Computed values

We ran PET-OMat-S (machine-learned potential) on Mo3InSe3 (space group P63/m) (+1.5% uniaxial deformation along [11-20]) and found that its strain-induced change in total energy is 0.231 meV per atom and its uniaxial normal stress (compression negative) is 0.253 GPa.

We ran SevenNet-l3i5 (machine-learned potential) on TiPtSi2 (space group Pmn21) (+0.75% equibiaxial strain in (001)) and found that its strain-induced change in total energy is 0.792 meV per atom and its mean in-plane normal stress in the tension-positive convention is 1.120 GPa.

We ran GGA-PBEsol on MgTaNbO6 (space group P-421m) (-3.6% biaxial strain parallel to (001), zero out-of-plane strain) and found that its strain-induced change in total energy is 42.32 meV per atom and its mean in-plane normal stress in the tension-positive convention is -17.49 GPa.

When K4OI2 (space group I4/mmm) (+2% biaxial strain parallel to (100), zero out-of-plane strain) is calculated with GGA-PBE, the strain-induced change in total energy is 2.505 meV per atom and the mean in-plane normal stress in the tension-positive convention is 0.572 GPa.

When Y2ScInN4 (space group Cm) (-2% equibiaxial strain in (001)) is calculated with r²SCAN, the strain-induced change in total energy is 12.50 meV per atom and the mean in-plane normal stress in the tension-positive convention is -7.764 GPa.

We ran GGA-PBEsol on K2AgGaCl6 (space group Fm-3m) (-0.5% biaxial strain in the (111) plane) and found that its strain-induced change in total energy is 0.315 meV per atom and its mean in-plane normal stress in the tension-positive convention is -0.206 GPa.

We ran PET-OMAD-S+D3(BJ) (machine-learned potential) on InGaSe2 (space group P-6m2) (-1.6% equibiaxial strain in (0001)) and found that its strain-induced change in total energy is 4.049 meV per atom and its mean in-plane normal stress in the tension-positive convention is -1.666 GPa.

We ran GGA-PBEsol on SnSi3C4 (space group P-43m) (-3.6% strain along the [111] axis, no transverse cell relaxation) and found that its strain-induced change in total energy is 22.04 meV per atom and its uniaxial normal stress (compression negative) is -17.17 GPa.

When Ca2Cu6P5 (space group I4/mmm) (+1% biaxial strain in the (001) plane) is calculated with PET-OMat-S (machine-learned potential), the strain-induced change in total energy is 1.298 meV per atom and the mean in-plane normal stress in the tension-positive convention is 1.347 GPa.

When high quartz (SiO2) (-1% equibiaxial strain in (0001)) is calculated with GGA-PBE, the strain-induced change in total energy is 1.196 meV per atom and the mean in-plane normal stress in the tension-positive convention is -1.367 GPa.

When Mg4SiGe (space group R-3m) (+0.8% equibiaxial strain in (0001)) is calculated with GGA-PBE, the strain-induced change in total energy is 1.021 meV per atom and the mean in-plane normal stress in the tension-positive convention is 0.962 GPa.

We ran rigid-ion Morse (force field) on TiSi2O6 (space group C2) (-1% equibiaxial strain in (100)) and found that its strain-induced change in total energy is 0.500 meV per atom and its mean in-plane normal stress in the tension-positive convention is -0.566 GPa.

When Bi8Te9 (space group R-3m) (+2.25% biaxial strain in the (0001) plane) is calculated with PBE+D3(BJ), the strain-induced change in total energy is 6.389 meV per atom and the mean in-plane normal stress in the tension-positive convention is 1.326 GPa.

When Zr2Co2In (space group P4/mbm) (+3% strain along the [100] axis, no transverse cell relaxation) is calculated with GGA-PBEsol, the strain-induced change in total energy is 9.191 meV per atom and the uniaxial normal stress (compression negative) is 5.758 GPa.

We ran rigid-ion Morse (force field) on orthorhombic perovskite BaTiO3 (+1% equibiaxial strain in (100)) (remark: doubtful) and found that its strain-induced change in total energy is 1.611 meV per atom and its mean in-plane normal stress in the tension-positive convention is 1.990 GPa.

We ran r²SCAN on a free-standing 2D crystal of ZrSnSe4 (ε_biax = +0.75% in plane) and found that its strain-induced change in total energy is 1.074 meV per atom and its average in-plane stress σ2D (+ tensile, − compressive) is 0.566 N/m.